Simulation summary

r2SCAN run on orthorhombic YbPd₃Pt₂ in Cmmm, orthorhombic finished: mean distance from Pd to its 6 nearest neighbours = 2.673 Å